First-principles data

gaseous CHF2CN⁻, doublet, much stretched, anion of: difluoroacetonitrile
functional: ωB97X-D3(BJ)
remark: the ion is at best metastable
lowest Hirshfeld partial charge on any F atom: -0.56 e
most positive fluorine Hirshfeld atomic charge: -0.11 e
net atomic charge of nitrogen in the Hirshfeld scheme: -0.34 e
least positive Hirshfeld spin population of any fluorine atom: 0.06
maximum Hirshfeld spin population on a single F atom: 0.20
Hirshfeld atomic spin population of nitrogen: 0.24

2H-MoS₂, O–O complex (O_S–O_S), 2H polytype, at the measured lattice, charge 0, atom: O with 3 Mo at 2.06 Å and 1 O at 2.35 Å, part of the defect
functional: PBEsol ΔSCF on r²SCAN geometries
remark: such values missed their lab check
ΔEB(O 1s) relative to O_S (q = 0): -0.03 eV

amorphous In-Ga-Zn oxide (In:Ga:Zn = 1:3:2), Zn atom (bonded to 5 O; 2.45 Å from the defect) at interstitial H (charge -1; as a hydroxyl; nearest metals Zn at 2.4 Å, In at 2.7 Å, In at 2.8 Å, Ga at 2.8 Å and Ga at 3.0 Å)
functional: r2SCAN
remark: such values missed their lab check; a learned potential made the glass; it may ionize in a larger cell; metals trap two of the electrons, and in HSE06 such forms are almost never as stable as charge +1
C_Q (e²qQ/h) of ⁶⁷Zn: -17.3 MHz
asymmetry parameter η of the electric field gradient tensor: 0.34

gas-phase DEA channel AlCl₃(AsH₃) + e⁻ → AlCl₃⁻ + AsH₃
functional: ωB97M-V//ωB97X-D3(BJ)
remark: not checked against measurements
thermodynamic threshold (T = 0 K): -0.64 eV

bond scission of adsorbed PH₃ that gives PH₂* and H* on iridium (111)
functional: r²SCAN+rVV10//rev-vdW-DF2
remark: not checked against measurements
ΔE_rxn (species adsorbed separately): -0.91 eV

the reaction Rh(cod)* → Rh* + cod* on Rh(211), cod: 1,5-cyclooctadiene
functional: rev-vdW-DF2
remark: DFT didn't follow the whole path
length of the breaking Rh-C bond in the transition state: 3.45 Å
modulus of the imaginary harmonic frequency of the transition structure on a rigid slab: 52 1/cm
net adsorbate charge at the transition state from Bader analysis: -0.19 e
change in forward activation energy on including zero-point energy: -0.10 eV

OH-terminated amorphous SiO₂ (4.1 OH nm⁻²), reaction O-H* + Ru(tmm)(CO)3 → O-Ru(CO)3(tmm·H)* (Ru(tmm)(CO)3 = tricarbonyl(trimethylenemethane)ruthenium) at a full inhibitor layer of butanoic acid (bound by nPrCOOH + OH* → C4H7O2* + H2O; 3.4 per nm²), 1.45 nm² supercell, gas pressure 10 Pa
functional: transition-state theory on optB88-vdW//r²SCAN+rVV10
remark: not checked against measurements; an unconfirmed saddle; one patch of a glass that a learned potential made; the product can fall back, so it assumes a further step that takes 1 s; the slab has a lower form; with estimated vibrations
log10 of the net rate per site in s⁻¹ at 150 °C, for this reaction in the absence of competing ones: -20.9
log10 of the net rate per site in s⁻¹ at 250 °C, for this reaction in the absence of competing ones: -19.6
log10 of the net rate per site in s⁻¹ at 350 °C, for this reaction in the absence of competing ones: -18.8

Hf₀.₂₅Zr₀.₇₅O₂, tetragonal, S.G. P42/nmc, 6.25% of cation sites occupied by Ce, 0 GPa, Zr₂₃Hf₇Ce₂O₆₄ quasirandom supercell, single configuration
functional: r²SCAN+rVV10
mean net Bader charge of Ce: 2.42 e
mean net Bader charge of Zr: 2.70 e
mean net Bader charge of Hf: 2.74 e
mean net Bader charge of O: -1.34 e

gas-phase proton-transfer reaction PtCl₂(CO)₂ + HI → PtClI(CO)₂ + HCl
functional: ωB97X-D3(BJ)
length of the new platinum–iodine bond in the first reaction product: 2.57 Å
Mayer bond order (MBO) of the newly formed Pt–I bond in the first product: 0.82
Hirshfeld partial charge on the Pt atom of the first product: 0.28 e
H–Cl internuclear separation for the new bond in the second-listed product: 1.28 Å
MBO(H–Cl) for the new bond in the second product: 0.99

TiN (Fm-3m), free-standing 0.94 nm diameter [111] nanowire, 54 atoms per repeat, as Ti27N27
functional: PBEsol on rescaled r²SCAN geometries
remark: not checked against measurements
energy ΔE above the bulk crystalline phase (T = 0 K): 0.786 eV atom⁻¹
surface excess energy based on nominal area at 0 K: 3.17 J m-2

Ta(CH₃)F₄* on Al-terminated Al₃Ta(110)
functional: r²SCAN+rVV10//rev-vdW-DF2
remark: the same calculation in rev-vdW-DF2 missed its lab check; some starts fell apart, so it may be short-lived
formation energy (reference phases: Ta(s), CH₄(g), HF(g), H₂(g)): -6.09 eV

amorphous 5:1:3 indium-gallium-zinc oxide, O atom (bonded to 3 In; 3.38 Å from the defect) at an O vacancy holding one H (charge -1; as H on metal; the missing O was bonded to 1 Ga and 2 Zn; nearest metals In at 1.6 Å, In at 1.8 Å, Zn at 1.9 Å, Zn at 3.5 Å and In at 3.6 Å)
functional: r2SCAN
remark: such values missed their lab check; a learned potential made the glass; it may ionize in a larger cell; metals trap two of the electrons, and in HSE06 such forms are almost never as stable as charge +1
¹⁷O quadrupolar coupling constant C_Q: 4.07 MHz
asymmetry parameter η of the electric field gradient tensor: 0.34

the reaction SiBrI3* → SiI3* + Br* on Si-terminated tetragonal WSi2(112)
functional: harmonic transition-state theory on RPBE//rev-vdW-DF2
remark: an adsorbate has partly split; the barrier may be far too high, as the path may not begin at the reactant's lowest pose; the saddle is mainly another motion than the bond's breaking; further bonds break past the saddle
200 °C forward rate constant, log10(k/s⁻¹): 3.0
300 °C forward rate constant, log10(k/s⁻¹): 4.6
400 °C forward rate constant, log10(k/s⁻¹): 5.7

bond scission of adsorbed SiH₃OH that gives SiH₂OH* and H* on molybdenum (110)
functional: harmonic transition-state theory on r²SCAN+rVV10//rev-vdW-DF2
remark: the same calculation in rev-vdW-DF2 missed its lab check on barriers; it probably has a faster way to split
200 °C forward rate constant, log10(k/s⁻¹): 10.4
300 °C forward rate constant, log10(k/s⁻¹): 10.7
400 °C forward rate constant, log10(k/s⁻¹): 10.9
log10 of the backward rate constant in site⁻¹ s⁻¹ at 300 °C and unit coverages: 7.2
log10 of the probability of reaction per surface impingement from the gas at 300 °C: 0.0

gas-phase reaction Si(NMe2)3(OMe) → SiH(NMe2)3 + HCHO
functional: PBE0-D3(BJ)
remark: not checked against measurements
one-step activation enthalpy at 298 K: 299.8 kJ mol⁻¹
single-step entropy of the transition state relative to the reactants at 298 K and 1 bar: -19 J/(mol K)

strontium–bismuth neutral-atom pair in isolation, unrestricted formalism, lowest electronic state obtained
functional: scalar-relativistic r²SCAN
⟨S^2⟩ at 2.4 Å separation: 0.76
⟨S^2⟩ at 2.6 Å separation: 0.89
⟨S^2⟩ at 2.8 Å separation: 0.94

α-BeO, Li on the Be site, -1 charge state, excluding phonon scattering by free carriers, isotropic average
functional: HSE06 (partly with r²SCAN force constants) + T-matrix and Boltzmann transport
remark: the same calculation in r2SCAN missed its lab check on dopants that give free carriers; the defect's scattering is probably a little low
n_defect for a 10% reduction in κL at room temperature: 1.7e+19 per cm³
n_defect for a 50% reduction in κL at room temperature: 2.3e+20 per cm³

model native oxide of W: a-WO₃, 4.1 OH nm⁻², reaction O-H* + MoCl5 → O-MoCl4* + HCl at a full inhibitor layer of butylphosphonic acid (bound by BuPO3H2 + OH* → PC4H10O3* + H2O; 1.4 per nm²), less one molecule per cell,, surface cell area 1.46 nm²
functional: r²SCAN+rVV10
remark: one patch of a glass that a learned potential made
Bader net atomic charge of the reacting O at the saddle point: -1.15 e
Bader net atomic charge of the reacting H at the saddle point: 0.50 e
Bader net atomic charge of the reacting Mo at the saddle point: 2.19 e
Bader net atomic charge of the reacting Cl at the saddle point: -0.48 e

gas-phase reaction Si(OiPr)4 + NH3 → Si(NH2)(OiPr)3 + iPrOH
functional: PBE0-D3(BJ)
remark: not checked against measurements
ΔH_rxn at 298 K: 52.0 kJ mol⁻¹
reaction entropy change at 298 K, 1 bar: 52 J/(mol K)

underdense amorphous InGaZnO₄ of density 4.75 g/cm³, O vacancy holding two H (charge +1; as H2; the missing O was bonded to 2 In, 1 Ga and 1 Zn; nearest metals Zn at 2.2 Å, Ga at 2.3 Å, In at 2.6 Å, In at 2.6 Å and Ga at 3.2 Å)
functional: r2SCAN
remark: not checked against measurements; a learned potential made the glass; this form is never the stable one in HSE06
square root of the second central moment of the full EPR spectrum due to In, Ga and H hyperfine interactions: 77.2 mT
second-moment width √M2 of the full In, Ga and H ESR hyperfine envelope omitting the nucleus with the largest share of M2: 51.0 mT
spin participation number divided by the number of atoms in the cell (N ≈ 170): 0.047

clean (111) surface of copper, C atom (bonded to 3 H and O; one of 3 alike) of intact adsorbed Si(nPr)(OMe)3, surface concentration Γ = 0.67 nm⁻²
functional: r²SCAN ΔSCF on r²SCAN+rVV10 geometries
remark: not checked against measurements
core-level C 1s binding-energy shift (relative to C bonded to 3 H and O in gaseous Si(nPr)(OMe)3, after adding the adsorbate-free surface's work function): -0.66 eV
initial-state part of the C 1s shift (relative to C bonded to 3 H and O in gaseous Si(nPr)(OMe)3, after adding the adsorbate-free surface's work function): 1.54 eV
final-state (screening) part of the C 1s shift (relative to C bonded to 3 H and O in gaseous Si(nPr)(OMe)3, after adding the adsorbate-free surface's work function): -2.20 eV

free-standing (100) slab of antipolar orthorhombic (Pbca) ZrO₂ with 6 cation layers, 2 adsorbed NH₃ per face per 27 Å² surface unit cell, indices based on a 10.1 × 5.3 × 5.1 Å unit cell
functional: r²SCAN+rVV10
remark: not checked against measurements
surface stress component parallel to the 5.08 Å lattice vector (positive = tensile): -1.61 N/m
surface stress σs perpendicular to the 5.08 Å cell vector (negative if compressive): -0.64 N/m
absolute value of the shear surface stress τxy with x parallel to the 5.08 Å lattice vector: 0.00 N/m

aqueous conversion of [RuF3(OH)(H2O)2] (octahedral, triplet) to [RuF3(OH)(H2O)2] (octahedral, singlet)
functional: PBE0-D3(BJ)/SMD//B3LYP-D4 with no outer waters
remark: not checked against measurements
standard ΔG at 25 °C: 84.4 kJ mol⁻¹

near-interface Si dangling-bond defect backed by one N and two C at nitrided SiO<sub>2</sub> on 4H-SiC(11-20), 0.6 Å into the 4H-SiC from interface 2, total charge 0, reaction: Si-H + H′2 → Si-H′ + HH′
functional: RPBE
remark: one path at one site in one model; the same calculation in HSE06 missed its lab check
reactant-state energy measured from the neutral passivated site and a gas-phase H₂ molecule at infinite separation: 1.09 eV
transition-state energy relative to the isolated neutral passivated site and gas-phase H₂: 3.03 eV
product-state energy referenced to the isolated neutral passivated defect and gaseous H₂: 0.43 eV

Si(100)-(2×1):H (one H on each dimer atom) with 1.7 H per nm² replaced by I, removal of one surface atom as SiI2(g), 1.18 nm² supercell
functional: HSE06//r²SCAN+rVV10
remark: not checked against measurements; an upper bound
ΔE_rem (minimum over sites found, any ligands supplied by the surface): 5.90 eV

the reaction NH2NH* → NH2* + NH* on Hf/N-terminated HfN(100)
functional: optB88-vdW//rev-vdW-DF2
remark: not checked against measurements; the program warned about an electronic state
ΔE_rxn (species adsorbed separately): -1.54 eV

an O vacancy near the interface of SiO2 on Si(111), 1.0 Å into the amorphous SiO2 from interface 2, at a site bonded to 2 Si
functional: HISS
remark: one site in one model; shallow levels aren't counted
Fermi-level-independent charge state within the band gap of Si: 0.00 e

In-doped wurtzite GaN with In on 8.33% of cation sites, (0001) layer biaxially strained by 0%, one Ga₄₄In₄N₄₈ quasirandom cell, no configurational averaging
functional: r²SCAN+rVV10
cell volume per cation: 23.23 Å^3
axial ratio c/a: 1.627
ū (cell-averaged internal parameter): 0.3770
(σxx + σyy)/2 with z along the plane normal, tensile positive: 0.0 GPa

gaseous SiH3SiH⁺, doublet, cation of: silylsilylene
functional: ωB97X-D3(BJ)
zero-point vibrational energy: 0.845 eV
lowest harmonic wavenumber ν̃_min: 96 1/cm
highest normal-mode frequency (harmonic): 2339 1/cm

Gd-doped wurtzite Al₀.₈₃Sc₀.₁₇N with Gd on 4.17% of cation sites, 0 GPa, Al₃₈Sc₈Gd₂N₄₈ quasirandom supercell, single configuration
functional: r²SCAN+rVV10
longitudinal acoustic velocity along c (open circuit): 9.27 km s⁻¹

Ni3Si (Pm-3m), interstitial Si
functional: r2SCAN
remark: not checked against measurements; its lowest form is Si on Ni's site plus Ni interstitial; uses lower magnetic states in which it wasn't relaxed
E_f,eff (300 °C, stoichiometric composition): 4.12 eV
pairing energy for Si on Ni's site and Ni interstitial (positive = bound): 0.47 eV

tetragonal (P42/nmc) HfO2 with Ca on 6.25% of the cation sites and compensating vacancies on 3.12% of the O sites, clamped to the polar phase's (111) plane at +2% biaxial strain, in its own lowest orientation, one quasi-random Hf30Ca2O62 cell
functional: r2SCAN
remark: not checked against measurements; the tetragonal cell is distorted, and is tetragonal only on average
orientationally averaged ε∞: 4.60